optB88-vdW//rev-vdW-DF2 run on NbAl₃ (niobium trialuminide) (#139), (102) face, axes: 3.8 × 3.8 × 8.6 Å (remark: not checked against measurements) finished: work function = 4.27 eV
r2SCAN ΔSCF on r2SCAN+rVV10 geometries run on β-Si3N4(0001) with 6.0 NH2 and 6.0 NH per nm², C atom (in C9H17HfN2; bonded to H, 2 C and Hf; one of 5 alike) of the adsorbed product of the step N-H* + HfCp(NMe2)3 → N-Hf(C5H5)(NMe2)2* + HNMe2, coverage 0.67 per nm² (remark: its lab check passed, but had no case like this; the product may have lower forms) finished: BE(C 1s) relative to E_vac of the surface prior to adsorption (single-line experimental calibration) = 288.98 eV
HSE run on Pca2₁ HfO₂ with 6.25% V on cation sites and 3.12% N on anion sites, stress-free, one quasi-random Hf30V2O62N2 cell (remark: not checked against measurements) finished: Hill-averaged bulk modulus = 189 GPa, Hill-averaged shear modulus = 105 GPa
DFT-LDA run on rocksalt MgO, (111) film at 0% biaxial strain, space group Fm-3m (remark: not checked against measurements) finished: strain-induced energy change ΔE from the zero-stress state = 0.0 meV per formula unit, in-plane stress (σxx + σyy)/2 (tensile positive) = 0.0 GPa
r2SCAN ΔSCF run on amorphous In-Ga-Zn oxide (In:Ga:Zn = 1:1:2), In atom (neighbours O at 2.06, 2.10, 2.28 and 2.33 Å; H at 1.72 Å; nearest metal Zn at 3.06 Å; 1.72 Å from the defect) at an O vacancy holding two H (charge +2; as one H on metal and a hydroxyl; the missing O was bonded to 2 In and 2 Zn; nearest metals In at 2.0 Å, Zn at 2.5 Å, In at 2.8 Å, Zn at 3.1 Å and Zn at 3.5 Å) (remark: not checked against measurements; a learned potential made the glass; without the cell's charged background, about 0.2 eV higher per unit of positive charge) finished: In 3d core-level shift (CLS) from the mean In binding energy in the pristine film = 0.24 eV
r2SCAN ΔSCF run on amorphous InGaZnO4, Ga atom (neighbours O at 1.90, 1.94, 2.02 and 2.15 Å; H at 1.56 Å; nearest metal Ga at 2.95 Å; 1.56 Å from the defect) at an O vacancy holding one H (charge -1; as H on metal; the missing O was bonded to 2 Ga and 1 Zn; nearest metals Ga at 1.9 Å, Zn at 2.5 Å, Ga at 2.9 Å, Ga at 3.1 Å and In at 3.6 Å) (remark: not checked against measurements; a learned potential made the glass; metals trap two of the electrons, and in HSE06 such forms are almost never as stable as charge +1; includes a lasting rearrangement of the glass; without the cell's charged background, about 0.2 eV higher per unit of positive charge) finished: Ga 2p core-level shift (CLS) from the mean Ga binding energy in the pristine film = -0.19 eV
ωB97X-D3(BJ) run on gaseous GeCl4(PMe3)⁻, doublet, anion of: tetrachloro(trimethylphosphine)germanium finished: maximum Cl-Ge-P angle = 179 °
r2SCAN+rVV10 run on clean TiN(100) surface, reaction Zr(NMe2)4 → C8H23N4Zr* + H* (by C-H scission, with the H going to the surface's N; Zr(NMe2)4 = tetrakis(dimethylamido)zirconium), 1.16 nm² cell finished: interatomic distance across the newly formed H–N bond in the relaxed product = 1.04 angstrom
r²SCAN run on wurtzite gallium nitride (#186), F at the N position next to B at the Ga position (FN–BGa), in its lowest form at each charge (remark: not checked against measurements) finished: lowest of the three principal elastic dipole components, charge +2, Fermi level pinned to the VBM (positive = lattice dilation) = -13.2 eV, middle of the three eigenvalues of the elastic dipole P, charge state q = +2, Fermi level pinned at the VBM, P > 0 for expansion = -6.2 eV, elastic dipole tensor, max. principal value (q = +2, EF at VBM, > 0 for expansion) = 5.8 eV
transition-state theory on HSE06-D3(BJ)//r2SCAN+rVV10 run on Cl-terminated α-cristobalite SiO₂(101) (4.9 Cl/nm²), butanethiol adsorbed, 1.63 nm² cell (remark: not checked against measurements) finished: lg(k_des/s⁻¹), molecular desorption, T = 150 °C = 12.5
RPBE run on 1 ML pseudomorphic Cu/Ru(0001) (remark: the added element's arrangement is assumed) finished: work function = 4.39 eV
RPBE//rev-vdW-DF2 run on reaction MoCp(CO)(NO)* → MoCp(NO)* + CO* on Mo(110) (remark: this method puts whole depositions too far uphill) finished: ΔrE for separately adsorbed species = 0.71 eV
transition-state theory on rev-vdW-DF2//r2SCAN+rVV10 run on bare Co(0001), reaction [C6H5N]H* + CoCp2 → [C6H5N]Co(C5H5)* + CpH (CoCp2 = bis(cyclopentadienyl)cobalt) at a full inhibitor layer of aniline (bound by aniline → C6H6N* + ½ H2; 2.0 per nm²), less one molecule per cell,, 1.47 nm² cell, gas at 10 Pa (remark: not checked against measurements; a structure isn't fully relaxed; from a constrained structure, not a true saddle; the final products' energy is unknown; with estimated vibrations) finished: log10 of the net rate per site in s⁻¹ at 150 °C, ignoring competing reactions = -23.6, log10 of the net rate per site in s⁻¹ at 250 °C, ignoring competing reactions = -19.3, log10 of the net rate per site in s⁻¹ at 350 °C, ignoring competing reactions = -16.4
transition-state theory on ωB97M-V//PBE0-D3(BJ) run on gas-phase reaction Nb(OiPr)5 → Nb(OH)(OiPr)4 + propene (remark: not checked against measurements) finished: base-10 logarithm of the high-pressure limiting rate constant (in s⁻¹) at 200 °C = -11.7, base-10 logarithm of the high-pressure limiting rate constant (in s⁻¹) at 300 °C = -7.3, base-10 logarithm of the high-pressure limiting rate constant (in s⁻¹) at 400 °C = -4.2
ωB97M-V//ωB97X-D3(BJ) run on gaseous Si(NMe2)2(NEtMe), name: bis(dimethylamido)(ethylmethylamido)silicon finished: Si 3p component of the MO emptied upon vertical ionization = 37 %, N 2p component of the MO emptied upon vertical ionization = 28 %, Si 3s component of the MO emptied upon vertical ionization = 18 %, C 2p component of the MO emptied upon vertical ionization = 5 %, H 1s component of the MO emptied upon vertical ionization = 5 %, contribution from outside the free atoms' occupied shells to the orbital emptied by vertical ionisation = 4 %
CCSD(T)//PBE0-D3(BJ) run on gas-phase reaction GaCl2(dmp) → GaCl2 + dmp, dmp: 3-dimethylaminopropyl (remark: not checked against measurements) finished: bond strength as the dissociation enthalpy at T = 298 K = 423.3 kJ mol⁻¹
ωB97M-V/SMD//B3LYP-D4 run on aqueous cleavage of the Si-O bond of Si(OH)2-O in the ring Si(OH)2O(SiH2O)3 (a cluster model of SiO2) by OH⁻, 3 further explicit waters, etchant at 1 mol/L, associative path (remark: this method missed its lab check) finished: electronic part (gas phase) of the Gibbs activation barrier at 25 °C = 38.7 kJ mol⁻¹, ΔΔG‡_solv (continuum model, 25 °C) = 19.2 kJ mol⁻¹, ZPE correction to the activation free energy at 25 °C = 0.0 kJ mol⁻¹, thermal enthalpy contribution to ΔG‡ at 25 °C = -5.2 kJ mol⁻¹, entropy term (-TΔS) of the free energy barrier at 25 °C = 12.6 kJ mol⁻¹
r2SCAN+rVV10 run on orthorhombic (Pca2_1) Hf₀.₅Zr₀.₅O₂(001) ferroelectric capacitor with Mo(110) electrodes at zero bias, 8 cation planes thick, ordered alloy, bcc Mo strained to fit the film, abrupt single-domain model, polarization counted from cubic fluorite, with 1/2 N added for each outermost cation at its top interface, polarized toward the top interface (remark: not checked against measurements) finished: through-thickness electric field in the film (positive along P, negative against it) = -0.4 MV/cm
transition-state theory on optB88-vdW//r2SCAN+rVV10 run on a-TiO₂ with a surface OH coverage of 4.1 per nm², tetrakis(dimethylamido)hafnium adsorbed on a full inhibitor layer of aniline (bound by aniline + OH* → C6H6N* + H2O; 2.7 per nm²), 1.46 nm² cell, gas at 10 Pa (remark: not checked against measurements; one patch of a glass that a learned potential made; with estimated vibrations) finished: common logarithm of the fraction of sites occupied by the intact molecule at equilibrium at 250 °C, disregarding reactions = 0.0
r2SCAN+rVV10//rev-vdW-DF2 run on surface reaction TaF₅(ads) + AlH₃(ads) → AlH₃F(ads) + TaF₄(ads) on Al-terminated Al₃Ta(110) (remark: this method puts whole depositions too far uphill) finished: ΔrE for separately adsorbed species = -0.07 eV
ωB97M-V//ωB97X-D3(BJ) run on the gas-phase dissociation Y(OH)2⁺ → Y(OH)⁺ + OH (remark: not checked against measurements) finished: ΔE_diss(0 K) = 5.46 eV
RPA+rSE@PBEsol//r2SCAN+rVV10 run on PH₃ adsorbed on the clean m-ZrO₂(1̄11) surface, coverage 0.75 per nm², intact (remark: not checked against measurements) finished: binding energy to the surface (negative if bound) = -0.74 eV
RPBE on rescaled r2SCAN geometries run on NiSi (nickel monosilicide) (#62), Nᵢ diffusion (remark: not checked against measurements; one hop wasn't confirmed by a DFT saddle, so a barrier may be higher; reaching this path from the most stable site may cost more) finished: migration energy Em along [100] excluding zero-point energy = 0.74 eV, migration energy Em along [100] including r2SCAN ZPE = 0.71 eV
r2SCAN (VASP) run on Ge (germanium) (#227), antimony on a germanium site at a coherent twin boundary (CTB) on (111), charge 0, with its carrier, as in a heavily doped crystal finished: Bader charge on Sb at the site closest to the fault plane = 0.0 e, distance from Sb on the site closest to the fault plane to its nearest Ge neighbor = 2.637 angstrom, distance of the Sb atom from its nominal position when occupying the site nearest the fault plane = 0.00 angstrom, Bader charge on Sb in the bulk-like region far from the fault = 0.0 e, minimum Sb–Ge distance far from the fault plane = 2.636 angstrom, distance of the Sb atom from its ideal site in the bulk-like region far from the fault = 0.00 angstrom